Crystal	Symmetry	Case	Theory	Work function [eV]
tetragonal Zn$_{2}$CuNi$_{12}$V	I4/mmm	(111) surface	r2SCAN meta-GGA	4.91